Calculated properties

optB88-vdW//r2SCAN+rVV10 gives the reaction O-H* + Y(MeCp)3 → O-Y(MeCp)2* + MeCpH (Y(MeCp)3 = tris(methylcyclopentadienyl)yttrium) at a full inhibitor layer of butanethiol (bound by BuSH + OH* → C4H9S* + H2O; 3.3 per nm²), less one molecule per cell, on a-HfO₂ with a surface OH coverage of 6.7 per nm² (cell footprint 1.19 nm²) (remark: not checked against measurements; one patch of a glass that a learned potential made) a final-state energy with products adsorbed, relative to reactants at infinite separation of -1.59 eV.
transition-state theory on HSE06-D3(BJ)//r2SCAN+rVV10 predicts that the reaction O-H* + Ru(tmm)(CO)3 → O-Ru(CO)3(tmm·H)* (Ru(tmm)(CO)3 = tricarbonyl(trimethylenemethane)ruthenium) on low-cristobalite SiO₂(101) carrying 4.9 single (non-geminal) silanols per nm² (supercell area 1.63 nm², p_gas = 10 Pa) (remark: r2SCAN+rVV10 missed its lab check on sticking probabilities; the product can fall back, so it assumes a further step that takes 1 s; the saddle may be that of another motion) has a common logarithm of the net per-site reaction rate in s⁻¹ at 150 °C, competition from other reactions ignored of -8.4, a common logarithm of the net per-site reaction rate in s⁻¹ at 250 °C, competition from other reactions ignored of -8.7, a common logarithm of the net per-site reaction rate in s⁻¹ at 350 °C, competition from other reactions ignored of -9.5 and a common logarithm of the net per-site reaction rate in s⁻¹ at 450 °C, competition from other reactions ignored of -10.1.
optB88-vdW//r2SCAN+rVV10 predicts that the reaction [C4H9S]* + GaCl3 → Cl* + [C4H9S]GaCl2 at a full inhibitor layer of butanethiol (bound by BuSH → C4H9S* + ½ H2; 5.6 per nm²) on clean TiN(100) (cell footprint 1.78 nm²) (remark: not checked against measurements; in the adsorbed product the ligand only bridges to the surface; other bonds change too; the reference layer relaxed to a lower form) has a final-state energy with products adsorbed, relative to reactants at infinite separation of -0.32 eV.